{"formula": "Sc10As3Se3", "sg": "P31m", "case": "neutral Sc vacancy (5-fold site), 48-atom cell, from the pure elements", "xc": "SCAN+rVV10", "remark": "doubtful: it includes the strain energy of another functional's geometry", "defect formation enthalpy ΔHf [eV]": 1.37}
{"formula": "MnSe8Ti4", "sg": "F-43m", "case": "(001) slab, 10.4 Å film", "xc": "PET-OMat-S (machine-learned potential)", "surface formation energy [J/m^2]": 0.16}